## KIn2Ga2 (I4/mmm), (100) surface, 4.6 Å film
DFT (r2SCAN) results
remark: doubtful: it includes the strain energy of another functional's geometry
surface energy per unit area: 0.50 J/m²

## HfGeO4 (C2/c), neutral Hf vacancy, 24-atom cell
DFT-PBEsol results
remark: doubtful: it relaxed to a cell whose proportions differ from the given one's by over 8%
calculated largest energy gap near the Fermi level: 3.407 eV
calculated E$_{LUMO}$ − E$_{HOMO}$: 3.407 eV

## In$_{2}$AlPAs$_{2}$ (010) surface (Cm), film 8.4 angstroms in thickness
DFT (LDA) results
E$_{vac}$ − E$_{CBM}$: 4.14 eV

## Cs$_{2}$ClBr (R$\bar{3}$m)
DFT-PBEsol results
calculated minimum direct band gap: 4.311 eV